DFT results

* aqueous oxidation of the Si-Si bond of SiH2-SiH2 in the ring SiH2(SiH2)3 (a cluster model of amorphous silicon) by H2O2, 3 addl. explicit H2O, 1 M etchant, alt. path (not lowest found), stepwise oxidation: ωB97M-V/C-PCM//B3LYP-D4 (remark: this method missed its lab check) Δ‡G at 25 °C (greatest increase from the reactants or any preceding local minimum) 124.3 kJ mol⁻¹
* OH⁻-induced rupture of the Si–Si bond in the model SiGe cluster SiH2(OH)-Si(SiH3)2GeH3 in water, associative attack at 1 molar etchant, with 3 more water molecules included explicitly: LC-ωPBE-D3(BJ)/SMD//B3LYP-D4 (remark: this method missed its lab check) Δ‡G at 25 °C (greatest increase from the reactants or any preceding local minimum) 58.7 kJ mol⁻¹, log10 of the reaction rate per bond in 1/s from the Eyring equation at 25 °C with 1 M etchant 2.5
* acid hydrolysis of the Si–N bond of Si(OH)2-NH in the Si(OH)2NH(SiH2NH)2 ring (silicon nitride cluster model) with H3O⁺ in aqueous solution, 3 additional explicit water molecules, 1 M etchant, associative pathway, not the lowest path found: ωB97M-V/C-PCM//B3LYP-D4 (remark: this method missed its lab check; ωB97M-V's Si-N barriers are far below those from measured etch rates) Δ‡G at 25 °C (greatest increase from the reactants or any preceding local minimum) 50.2 kJ mol⁻¹
* oxidation of the Ge-Si bond in the SiGe cluster model GeHF2-SiH3 by aqueous peracetic acid, microsolvated by 3 additional H2O, c(etchant) = 1 mol/L, oxidation in multiple steps: r2SCAN-D4/SMD//B3LYP-D4 (remark: this method missed its lab check; ωB97M-V's barriers for Ge and SiGe are far above those from measured etch rates) Δ‡G at 25 °C (greatest increase from the reactants or any preceding local minimum) 59.2 kJ mol⁻¹, log10 of the reaction rate per bond in 1/s from the Eyring equation at 25 °C with 1 M etchant 2.4
* HF2⁻-induced Si–O bond scission in Si(CH3)2(OH)–OH (low-k OSG cluster model) in aqueous solution, 3 additional explicit water molecules, 1 M etchant, associative pathway, not the lowest path found: ωB97M-V/SMD//B3LYP-D4 (remark: this method missed its lab check) Δ‡G at 25 °C (greatest increase from the reactants or any preceding local minimum) 63.8 kJ mol⁻¹
* aqueous cleavage of the Si-O bond of Si(CH3)-O at a corner of the cage Si4O6, whose other corners bear H (a cluster model of a low-k organosilicate) by water, direct mechanism in pure water, no adduct, 3 extra explicit H2O: LC-ωPBE-D3(BJ)/SMD//B3LYP-D4 (remark: this method missed its lab check) Δ‡G at 25 °C (greatest increase from the reactants or any preceding local minimum) 81.0 kJ mol⁻¹, decadic logarithm of the Eyring–Polanyi rate per bond in s⁻¹ at 25 °C in neat water -1.4
* silicon–hydrogen bond cleavage in Si(OH)3-H by HF under aqueous conditions, 3 additional explicit water molecules, 1 M etchant, associative pathway, not the lowest path found: LC-ωPBE-D3(BJ)/SMD//B3LYP-D4 (remark: this method missed its lab check) Δ‡G at 25 °C (greatest increase from the reactants or any preceding local minimum) 78.9 kJ mol⁻¹
* aq. Br2 oxidation of InCl2(H2O)-SbH2 (In-Sb bond, InSb cluster model), 3 addl. explicit H2O, 1 M etchant, alt. path (not lowest found), stepwise oxidation: ωB97M-V/SMD//B3LYP-D4 (remark: this method missed its lab check; rough, as a constrained structure stands in for a saddle; the vibrations don't confirm a saddle; the metal has fewer neighbors than in many solids, so may react far more easily than its film; the metal may hold too few waters; ωB97M-V's barriers on metals are below measured ones) Δ‡G at 25 °C (greatest increase from the reactants or any preceding local minimum) 43.7 kJ mol⁻¹
* aqueous H2O2 oxidation of the Ge–H bond in the SiGe model cluster Ge(SiH3)2F–H, 1 M etchant plus 3 more explicit water molecules, one-step oxidation channel, not the lowest channel identified: PBE0-D3(BJ)/SMD//B3LYP-D4 (remark: this method missed its lab check; ωB97M-V's barriers for Ge and SiGe are far above those from measured etch rates) Δ‡G at 25 °C (greatest increase from the reactants or any preceding local minimum) 129.8 kJ mol⁻¹
* OH⁻-induced splitting of the Ti–N bond in the oxidized titanium nitride surface model Ti(OH)3-NHTi(OH)3 under aqueous conditions, reactants plus 3 explicit H2O, etchant conc. 1 M, hydrolysis route: r2SCAN-D4/SMD//B3LYP-D4 (remark: this method missed its lab check; the metal has fewer neighbors than in many solids, so may react far more easily than its film; the metal may hold too few waters; ωB97M-V's barriers on metals are below measured ones; forms with a further bridge, which can be much lower, were left out) Δ‡G at 25 °C (greatest increase from the reactants or any preceding local minimum) 5.7 kJ mol⁻¹, log10 of the reaction rate per bond in 1/s from the Eyring equation at 25 °C with 1 M etchant 11.8
* the aqueous cleavage of the Si-N bond of Si(NH2)(OH)2-NH2 (a cluster model of silicon nitride) by OH⁻, 3 further explicit waters, etchant at 1 mol/L, associative path: PBE0-D3(BJ)/SMD//B3LYP-D4 (remark: this method missed its lab check; ωB97M-V's Si-N barriers are far below those from measured etch rates) Δ‡G at 25 °C (greatest increase from the reactants or any preceding local minimum) 54.1 kJ mol⁻¹, log10 of the reaction rate per bond in 1/s from the Eyring equation at 25 °C with 1 M etchant 3.3
* the aqueous cleavage of the Si-H bond of Si(OSiH3)2(SiH3)-H (a cluster model of silicon's native oxide) by HF2⁻, 3 further explicit waters, etchant at 1 mol/L, associative path: ωB97M-V/SMD//B3LYP-D4 (remark: this method missed its lab check; a lower path may exist) Δ‡G at 25 °C (greatest increase from the reactants or any preceding local minimum) 94.7 kJ mol⁻¹, log10 of the reaction rate per bond in 1/s from the Eyring equation at 25 °C with 1 M etchant -3.8, log_10 of the per-bond second-order Eyring rate constant (M⁻¹ s⁻¹) at 25 °C in the dilute limit -3.8
* reaction of H2O2 with Ti(OH)3–OTi(OH)3 (model compound for TiO2) in water that cleaves the Ti–O linkage but not the reagent's O–O bond, 3 additional explicit waters, etchant concentration 1 mol/L, via initial coordination of the entering group to the metal: LC-ωPBE-D3(BJ)/SMD//B3LYP-D4 (remark: this method missed its lab check; the metal has fewer neighbors than in many solids, so may react far more easily than its film; the metal may hold too few waters; ωB97M-V's barriers on metals are below measured ones; forms with a further bridge, which can be much lower, were left out) Δ‡G at 25 °C (greatest increase from the reactants or any preceding local minimum) 58.7 kJ mol⁻¹, log10 of the reaction rate per bond in 1/s from the Eyring equation at 25 °C with 1 M etchant 2.5
* rupture of the Si–F bond on acid (H3O⁺) hydrolysis of Si(OH)F2-F in water, associative attack at 1 molar etchant, with 3 more water molecules included explicitly: LC-ωPBE-D3(BJ)/SMD//B3LYP-D4 (remark: this method missed its lab check; probably too high, as the hydronium must stay beside the bond) Δ‡G at 25 °C (greatest increase from the reactants or any preceding local minimum) 77.0 kJ mol⁻¹, log10 of the reaction rate per bond in 1/s from the Eyring equation at 25 °C with 1 M etchant -0.7
* Si–N bond rupture upon H3PO4 attack on the silicon nitride model compound Si(NH2)2F-N(SiH3)2 in aqueous media, associative attack at 1 molar etchant, with 3 more water molecules included explicitly: ωB97M-V/C-PCM//B3LYP-D4 (remark: this method missed its lab check; probably overstates the barrier, as another protonated group would leave first; ωB97M-V's Si-N barriers are far below those from measured etch rates) Δ‡G at 25 °C (greatest increase from the reactants or any preceding local minimum) 55.7 kJ mol⁻¹, log10 of the reaction rate per bond in 1/s from the Eyring equation at 25 °C with 1 M etchant 3.0
* aqueous cleavage of the In-O bond of In(OH)2(H2O)-OGa(OH)2(H2O) (a cluster model of an oxide of In, Ga, Zn or Sn, such as IGZO or ITO) by HCl, 3 additional explicit water molecules, 1 M preassociated etchant, incoming ligand binds to the metal first: PBE0-D3(BJ)/SMD//B3LYP-D4 (remark: this method missed its lab check; the metal has fewer neighbors than in many solids, so may react far more easily than its film; the metal may hold too few waters; ωB97M-V's barriers on metals are below measured ones; forms with a further bridge, which can be much lower, were left out) Δ‡G at 25 °C (greatest increase from the reactants or any preceding local minimum) 34.5 kJ mol⁻¹, log10 of the Eyring rate constant per bond (s⁻¹) at 25 °C and 1 M preassociated etchant 6.7